DFT results

Compound & Functional & Remark & E$_m$(O_i) along [1$\bar{1}$0] [eV] & E$_m$(O_i) along [11$\bar{2}$] [eV] \\
\hline
O diffusion along the Σ3 (111)[1-10] symmetric tilt grain boundary in fcc Rh & RPBE & the same calculation in r2SCAN missed its lab check & 1.24 & 1.24 \\